First-principles data

With r²SCAN, we obtain for K₄Mg₃AlTe₄SCl₃ (P1) a magnetic moment of 0.00 Bohr magnetons per atom.

With r²SCAN, we obtain for Ba₃O(TeO₃)₂ (C2/c) a magnetic moment of 0.00 Bohr magnetons per atom.

With r2SCAN+rVV10, we obtain for LiMg₇Te₇Cl (P-4) a magnetic moment of 0.00 Bohr magnetons per atom.

Calculations on Sr₆PbGeO₂ (Pmc2₁) with r²SCAN yield a magnetic moment of 0.00 Bohr magnetons per atom.

Calculations on PdHfTi2S6 (P312) with r²SCAN yield a magnetic moment of 0.00 Bohr magnetons per atom.

With HSE06, we obtain for La₂AlP₃ (Pnma) a magnetic moment of 0.00 Bohr magnetons per atom.

Calculations on Nb₂Te (P4/nmm) with r2SCAN+D4 yield a magnetic moment of 0.00 Bohr magnetons per atom.

Calculations on Na₂C₁₂(BH₄) (P3m1) with r2SCAN+rVV10 yield a magnetic moment of 0.00 Bohr magnetons per atom.

Calculations on Cd₃In₃As₂PSe₃ (Cm) with r²SCAN yield a magnetic moment of 0.00 Bohr magnetons per atom.

With HSE06, we obtain for Ca4LaO4N (I4/m) a magnetic moment of 0.00 Bohr magnetons per atom.

Calculations on Ba₂IrO₄ (C2/c) with r²SCAN (remark: the magnetic order is undecided) yield a magnetic moment of 0.05 Bohr magnetons per atom.

Calculations on CuZnAl₂GeAs₃S₂ (C222) with r²SCAN yield a magnetic moment of 0.00 Bohr magnetons per atom.